Nb2AlC MAX phase in P63/mmc, Ag substituting for Al, 25% Ag | vdW-DF3-opt1 | density of states within about 0.4 eV of the Fermi level 0.418 states/eV per atom